[r²SCAN+rVV10] wurtzite-type AlN doped with silicon on 4.17% of the cation sites and carbon on 4.17% of the anion sites, zero stress, one Al46Si2C2N46 special quasirandom structure (SQS) (remark: not checked against measurements): a = 3.104 Å, cell length c = 4.974 Å
[r2SCAN] disilicon dinitride oxide (space group Cmc21, #36), F_O–P_Si complex, charge state 0 (remark: such values missed their lab check): initial-state ΔBE(O 1s) vs. defect-free crystal (single atom at r = 4.1 Å from defect center) = -0.19 eV, initial-state ΔBE(N 1s) vs. defect-free crystal (single atom at r = 4.3 Å from defect center) = 0.05 eV, initial-state ΔBE(N 1s) vs. defect-free crystal (single atom at r = 6.6 Å from defect center) = -0.16 eV
[ωB97M-V/SMD//B3LYP-D4] first transition state in the aqueous cleavage of the Si-O bond of Si(CH3)3-OSi(OH)3 (a cluster model of a silylated oxide or low-k film) by HF2⁻, 3 further explicit waters, etchant at 1 mol/L, associative path; at this point: Si-F forms and 2 H transfers: Si–O(leaving group) Wiberg bond index = 0.51, IAO net charge q(Si) of the central atom = 1.54 e, charge of the departing O atom in the intrinsic atomic orbital basis = -1.03 e, WBI of the forming Si–F bond = 0.23
[r2SCAN] amorphous oxide with a metal composition of In:Ga:Zn = 10:1:1, Ga atom (bonded to 4 O; 3.90 Å from the defect) at interstitial H (charge +1; as a hydroxyl; nearest metals In at 2.5 Å, In at 2.6 Å, Zn at 2.8 Å, In at 3.1 Å and Ga at 3.3 Å) (remark: such values missed their lab check; a learned potential made the glass): ⁷¹Ga quadrupole coupling C_Q (eQV_zz/h) = -19.1 MHz, asymmetry η_Q of the quadrupole coupling tensor = 0.30
[r2SCAN] amorphous oxide of Ga and Zn in the atomic ratio 1:1, O atom (bonded to 2 Ga and 1 Zn; 3.56 Å from the defect) at interstitial H (charge -1; as H on metal; nearest metals Ga at 1.6 Å, Ga at 2.2 Å, Ga at 3.0 Å, Zn at 3.1 Å and Zn at 3.3 Å) (remark: such values missed their lab check; a learned potential made the glass; usually not the lowest form at this charge): ¹⁷O quadrupole coupling constant (C_Q) = 5.36 MHz, asymmetry η_Q of the quadrupole coupling tensor = 0.45
[RPBE] zirconium trialuminide (space group I4/mmm, #139), W_Al center, Al site, Wyckoff position 4d, Al3Zr-type (D0_23) (remark: not checked against measurements): E_f − E_f,min for W sites, Al-rich limit bounded by zero native defect formation energy = 2.23 eV, E_f − E_f,min for W sites, Zr-rich limit bounded by zero native defect formation energy = 0.06 eV, E_f − E_f,min for W sites at mid-range chemical potentials = 0.60 eV
[PBE0-D3(BJ)] gas-phase reaction AlH2Ph → AlH2 + Ph: reactant Al-C distance to the leaving group = 1.939 Å, total Wiberg-Mayer bond order to the leaving ligand = 0.85, inverse compliance constant of the breaking bond = 249 N/m, net charge on the dissociating ligand in the undissociated reactant from Bader analysis = -0.76 e, bond snapping energy (electronic, unrelaxed fragments) = 401 kJ/mol
[PBEsol on r²SCAN+rVV10 geometries] short-circuited Pt(111)/wurtzite Al0.67Sc0.33N(0001)/Pt(111) capacitor, 8 cation planes thick, ordered alloy with zigzag chains of the rarer cation, fcc Pt strained to fit the film, abrupt single-domain model, with Si in place of all the outermost cations at its top interface, polarized away from the top interface (remark: not checked against measurements): E_z in the film (+z along the out-of-plane polarization) = 2.0 MV/cm
[HSE06-D3(BJ)//r²SCAN+rVV10] silicon (100) surface, 2×1 dimer reconstruction, with one hydrogen atom on each dimer atom, reaction Si-H* + HfCp(NMe2)3 → Si-NMe2* + HfH(C5H5)(NMe2)2 (HfCp(NMe2)3 = (cyclopentadienyl)tris(dimethylamido)hafnium), 1.18 nm² of surface per supercell (remark: not checked against measurements): ΔE_r for forming the adsorbed products from the non-interacting reactants = -0.47 eV, reaction energy between isolated reactants and isolated products = 0.26 eV, gaseous product desorption energy = 0.73 eV
[transition-state theory on rev-vdW-DF2//r²SCAN+rVV10] bare Co(0001) surface, reaction Ru(EtCp)2 → C14H17Ru* + H* (by C-H scission; Ru(EtCp)2 = bis(ethylcyclopentadienyl)ruthenium) at a full inhibitor layer of 3-hexyne (bound by hexyne → C6H9* + ½ H2; 3.4 per nm²), less one molecule per cell,, surface cell area 1.47 nm², p = 10 Pa (remark: not checked against measurements; with estimated vibrations): Arrhenius activation energy referenced to the adsorbed state at 250 °C = 0.84 eV, log10 of the first-order rate constant for reaction of the adsorbed species, in s⁻¹, at 250 °C = 5.0, common logarithm of the rate coefficient for the reverse process (per second) at 250 °C = 7.8, log10 of the reactive sticking coefficient at 250 °C = -7.4
[r2SCAN] amorphous oxide with a metal composition of In:Ga:Zn = 1:3:6, O atom (bonded to 1 In, 1 Ga and 1 Zn at 1.83 to 2.09 Å) (the higher in coupling of 2 such), defect-free quenched configuration #4 (remark: such values missed their lab check; a learned potential made the glass): ¹⁷O quadrupole coupling constant (C_Q) = 5.37 MHz, asymmetry η_Q of the quadrupole coupling tensor = 0.22
[ωB97X-D3(BJ)] an intermediate of the gas-phase ligand exchange Cu(hfac)(vtms) + AlH3 → CuH(vtms) + AlH2(hfac), singlet, with both the old and the new bonds; hfac: hexafluoroacetylacetonate, vtms: vinyltrimethylsilane, SiC5H12: r(Al–O) for the bond made in the reaction = 1.77 Å, Mayer bond order (MBO) of the Al–O bond created during the reaction = 0.77
[ωB97M-V/SMD//B3LYP-D4 with no outer waters] aqueous conversion of [Zr(C2O4)(OH)2(H2O)3] (pentagonal bipyramidal, singlet, ligand bound by 2 carboxyl O) to [Zr(C2O4)(OH)2(H2O)2] (octahedral, singlet, ligand bound by 2 carboxyl O), balanced by liquid water; ligand, in any protonation state: oxalate (remark: not checked against measurements): standard Gibbs free energy change at 25 °C = 1.9 kJ/mol
[rev-vdW-DF2] MoI2 surface species on tetragonal MoSi2(110) with Mo and Si in the outermost layer (remark: this method missed its lab check): ΔE_f (vs. Mo(s), HI(g), H2(g)) = -2.88 eV
[rev-vdW-DF2] the reaction Cu(acac)* → Cu* + acac* on Al-terminated θ-CuAl2(001), acac: acetylacetonate (remark: the saddle has no imaginary mode on a rigid slab): copper-oxygen distance in the activated complex (bond being broken) = 3.19 Å, net Bader charge of the adsorbate at the transition state = -3.37 e, ZPE correction to the forward barrier = -0.02 eV
[rev-vdW-DF2] reaction Ir(C2H4)2Cp(g) + AlCl3(g) + 2 H2(g) → IrAl(s) + CpH(g) + 2 C2H4(g) + 3 HCl(g) (remark: this method missed its lab check, putting depositions too far uphill): reaction energy without zero-point or thermal corrections = 1.07 eV, ΔG_rxn (200 °C, each gas at 1 bar) = -0.47 eV, ΔG_rxn (300 °C, each gas at 1 bar) = -0.79 eV, ΔG_rxn (400 °C, each gas at 1 bar) = -1.10 eV
[RPBE//rev-vdW-DF2] cyclo[CH2CH2CH2CH2CH2CH2CH2CH2]_ads → cyclo[CH2CH2CH2CH2CH2CH2CH2CH]_ads + H_ads at the rhodium (111) surface (remark: not checked against measurements): ΔE of reaction with adsorbates at infinite separation = 0.57 eV
[r²SCAN+rVV10] pristine Mo(110), surface Mo atom (bonded to 10 Mo, and to 2 Cl and Mo of the adsorbate; 0.1 Å above the adsorbate-free surface's top heavy atom) beside the adsorbed product of the step MoOCl4 → MoOCl3* + Cl*, surface concentration Γ = 0.89 nm⁻² (remark: the product may have lower forms): shortest Mo–Mo bond length = 2.65 Å, upper end of the Mo–Mo bond-length range = 3.27 Å, d_min(Mo_surf–Cl_ads) = 2.65 Å, longest surface–adsorbate Mo–Cl bond = 2.76 Å, length of the Mo–Mo bond to the adsorbate = 2.86 Å
[ωB97X-D3(BJ)] gaseous Al(CH2tBu)Cl2⁻, doublet, anion of: dichloro(neopentyl)aluminium: Al Hirshfeld charge = 0.12 e, Hirshfeld charge on the neopentyl ligand = -0.38 e, Hirshfeld partial charge on each chlorine atom = -0.37 e, Hirshfeld spin population ρ_spin(Al) = 0.71, Hirshfeld spin population on the neopentyl ligand = 0.16, Hirshfeld ρ_s per Cl atom = 0.07
[r2SCAN] nickel monoaluminide (space group Pm-3m, #221), Si_Ni center (remark: not checked against measurements): Si impurity formation energy, referenced to bulk Si and bulk Ni = 2.14 eV
[r²SCAN+rVV10] Ca-substituted polar orthorhombic Hf0.5Zr0.5O2 with Ca on 6.25% of cation sites and 3.12% of the O sites vacant to compensate it, no applied stress, random alloy modelled by one Hf15Zr15Ca2O62 SQS, single-domain, axis convention: 1 the longest axis, 3 parallel to P on the fluorite-referenced branch: frozen-ion piezoelectric constant e33 = 0.55 C/m², internal-strain contribution to the piezoelectric constant e33 = -1.75 C/m², frozen-ion elastic constant C33 = 420 GPa
[scalar-relativistic MP2] neutral Ga atom interacting with a neutral Br atom in vacuum, lowest state found, referenced to the free atoms (remark: not checked against measurements): E_int at R = 1.4 Å = 17.94 eV, E_int at R = 1.5 Å = 10.11 eV, E_int at R = 1.6 Å = 4.851 eV, E_int at R = 1.8 Å = -0.959 eV, E_int at R = 2 Å = -3.387 eV
[r²SCAN+rVV10] a free-standing (112) film of 8 cation layers cut from tetragonal (P42/nmc) Hf0.5Zr0.5O2, indexed on a 3.6 × 3.6 × 5.2 Å cell, Hf and Zr in alternate planes, at +3% biaxial strain, bare (remark: not checked against measurements): in-plane σ_bulk parallel to the 5.21 Å cell edge at the same strain (σ > 0 in tension) = 11.76 GPa, bulk stress σ_yy at the same strain (y in-plane and perpendicular to the 5.21 Å cell edge, tension positive) = 1.30 GPa, bulk shear stress magnitude τ at the same strain (in-plane, along the 5.21 Å cell edge) = 0.05 GPa
[HSE06 on r²SCAN geometries] Si3Ge (P-4m2) with a substitutional As concentration of 3.8×10²⁰/cm³ (3.12% of Ge lattice sites), long-range-ordered alloy, regularly spaced neutral dopants, constrained to the pristine r2SCAN cell, no SO coupling (remark: this method missed its lab check; the sampled k-points may miss some valleys): E_F − E_V = 1.135 eV, electron optical mass = 0.412 m₀, intraband plasma frequency = 1.12 eV
[r2SCAN] zinc oxide, Ga_Zn–Li_Zn complex, charge state 0 (remark: such values missed their lab check): initial-state ΔBE(O 1s) vs. defect-free crystal (single atom at r = 1.1 Å from defect center) = 0.02 eV, initial-state ΔBE(O 1s) vs. defect-free crystal (single atom at r = 2.1 Å from defect center) = -0.65 eV, O 1s binding-energy shift from the defect-free crystal in the initial-state approximation (average of 2 atoms 2.5 Å from the defect center) = 0.56 eV, O 1s binding-energy shift from the defect-free crystal in the initial-state approximation (average of 2 atoms 3.1 Å from the defect center) = -0.74 eV, initial-state ΔBE(O 1s) vs. defect-free crystal (single atom at r = 3.3 Å from defect center) = 0.57 eV
[B2GP-PLYP-D3(BJ)//ωB97X-D3(BJ)] gaseous 1-C6H12, name: 1-hexene: vertical ionization energy = 9.57 eV, IE_ad = 9.15 eV
[HSE06] indium phosphide, Ir_In center: PL band width W(300 K) for hole capture by the 0 state = 0.28 eV
[ωB97M-V//ωB97X-D3(BJ)] gas-phase elimination of the CN⁻ anion from HC3N⁻ to leave C2H, parent molecule: cyanoacetylene (remark: not checked against measurements): ΔE of dissociation at 0 K = 2.86 eV
[r²SCAN+rVV10] hydroxylated α-cristobalite SiO2(101) (single silanols, 4.9 OH/nm²), Mo atom (in C8H19MoN2; bonded to H and 2 N, and to O of the surface) of the adsorbed product of the step O-Mo(NtBu)2(NMe2)* → O-MoH(NtBu)2* + MeN=CH2 (earlier: Mo(NtBu)2(NMe2)2 binds at O-H and loses NMe2 as HNMe2), surface concentration Γ = 0.61 nm⁻² (remark: the product may have lower forms): bonded Mo–H distance = 1.69 Å, shortest Mo–N bond length = 1.73 Å, maximum Mo–N bond length = 1.77 Å, r(Mo_ads–O_surf) = 1.94 Å, height along the surface normal, measured from the adsorbate-free slab's topmost heavy atom = 1.4 Å
[HSE06 at r²SCAN's lattice] monoclinic hafnium oxide, Ti_Hf–O_i complex, charge 0, at a 3-fold site of O, C1 symmetry, local vibrational mode: the only one, mainly a stretch of O-O (remark: its lab check passed, but had no case like this): ω_harm = 996 1/cm
[binary-encounter-Bethe (BEB) theory on Hartree-Fock orbitals with an ωB97M-V threshold] gaseous Ta(NtBu)H2, name: (tert-butylimido)dihydridotantalum (remark: not checked against measurements; Hartree-Fock's electronic state may differ from DFT's): total electron-impact ionization cross section at 8 eV = 0.0911 Å², total electron-impact ionization cross section at 10 eV = 0.387 Å², total electron-impact ionization cross section at 12 eV = 1.09 Å², total electron-impact ionization cross section at 15 eV = 3.09 Å², total electron-impact ionization cross section at 20 eV = 7.36 Å², total electron-impact ionization cross section at 30 eV = 13.2 Å²
[r2SCAN] tetragonal (P42/nmc) HfO2 with Gd on 12.5% of the cation sites and Ta on 12.5% of the cation sites, stress-free, one quasi-random Hf24Gd4Ta4O64 cell (remark: not checked against measurements; the tetragonal cell is distorted, and is tetragonal only on average): tr(ε_∞)/3 = 4.71